Calculated properties

InGaAl2O6 (space group No. 146)
functional: PBEsol
bulk elastic modulus: 206 GPa